Calculated properties

r²SCAN predicts that Al on Ga's site near the interface of amorphous Al2O3 on amorphous InGa3Zn2O8 (2.1 Å into the amorphous InGa3Zn2O8 from interface 1, at a site bonded to 4 O) (remark: one site in one model; shallow levels aren't counted) has a stable defect charge from VBM to CBM of amorphous InGa$_{3}$Zn$_{2}$O$_{8}$ of 0.00 e.